Calculated properties

Ba3Sr3GaBiO2 (P-4m2); SevenNet-l3i5 (machine-learned potential) (remark: doubtful: the cell and its end members may not have kept one structure); ΔE$_{mix}$ vs. P4/mmm Ba$_6$GaBiO$_2$ and P4/mmm Sr$_6$GaBiO$_2$ 21.31 meV/atom